{"formula": "Mg9Zr3ZnCu23", "sg": "P31m, trigonal", "xc": "DFT-PBEsol", "density of states within about 0.4 eV of the Fermi level [states/eV per atom]": 0.420}
{"formula": "ordered Cd0.5Zn0.5Se0.75Te0.25", "sg": "Pm, monoclinic", "xc": "PET-OMat-S+D3(BJ) (machine-learned potential)", "bulk modulus [GPa]": 51}
{"formula": "Ge3Si", "sg": "Pmma", "case": "Sb substituting for Ge (site 1 of 3), 1 in 24", "xc": "hybrid DFT (HSE06)", "calculated widest gap near the Fermi level [eV]": 0.715, "calculated gap between filled and empty levels [eV]": 0.000}
{"formula": "LiRuO3", "sg": "Pnma, orthorhombic", "xc": "hybrid DFT (HSE06)", "density of states within about 0.4 eV of the Fermi level [states/eV per atom]": 0.396}
{"formula": "Ba2Pd3Ga4Sn", "sg": "C222, orthorhombic", "xc": "DFT (r2SCAN)", "lattice constant a [Å]": 6.366, "lattice constant b [Å]": 6.394, "lattice constant c [Å]": 10.94}
{"formula": "LuAu3", "case": "slab cut parallel to the (100) plane, t ≈ 7 Å, outermost Au atoms replaced with Ag", "xc": "r²SCAN-L", "work function [eV]": 4.00}
{"formula": "SrMg2I6", "case": "Cl substituting for I (next to 2 Mg and 1 Sr) in a sheet, 1 in 18", "xc": "hybrid DFT (HSE06)", "lattice constant a [Å]": 4.308, "lattice constant b [Å]": 22.86, "height between the outermost atoms [Å]": 3.671, "mean distance from the doped site to its 3 nearest neighbours [Å]": 2.710, "change in area per atom [%]": -1.428}
{"formula": "Ga2SSeTe", "sg": "Cm, monoclinic", "case": "(010) surface, 3.9 Å thin film", "xc": "HISS", "electron affinity [eV]": 3.18}
{"formula": "Ca3MnNiO6", "sg": "R-3c, rhombohedral", "xc": "PBEsol+DMFT", "remark": "not the ground state", "largest lasting moment of a d shell in the paramagnet [μB]": 2.928, "largest instantaneous moment of a d shell [μB]": 3.127}
{"formula": "chalcopyrite ZnGeSb2", "sg": "I-42d", "case": "Te substituting for Sb, 1 in 16", "xc": "PET-MAD-S 1.6 (machine-learned potential)", "substitution energy [eV]": 0.08}
{"formula": "CrZrCN", "sg": "R3m, rhombohedral", "case": "(11-20) surface, 6.3 Å thin film", "xc": "hybrid DFT (HSE06)", "remark": "not the ground state", "magnetic moment [μB per atom]": 0.52}
{"formula": "BaZn2InSn", "sg": "P4/nmm, tetragonal", "case": "(100) surface, 9.3 Å thin film", "xc": "r²SCAN+SOC", "work function [eV]": 3.53}